Simulation summary

Within DD-r2SCANH with spin-orbit coupling, cubic zirconium molybdate (No. 198) is found to have a DD-r²SCANH direct–fundamental gap difference E_g,dir − E_g of 0.10 eV.

Within anisotropic Eliashberg theory in r2SCAN, GaTi3N2 (No. 194) is found to have an anisotropic Migdal–Eliashberg critical temperature T_c calculated with r²SCAN of 6.8 K.

HgCd4S5 (No. 160) (start: r²SCAN) was studied in GW (G0W0 from r2SCAN), where its theoretical E_g equals 1.63 eV.

cadmium indium selenide (No. 121) was studied in r2SCAN+rVV10, where its magnetic moment per atom equals 0.00 Bohr magnetons per atom.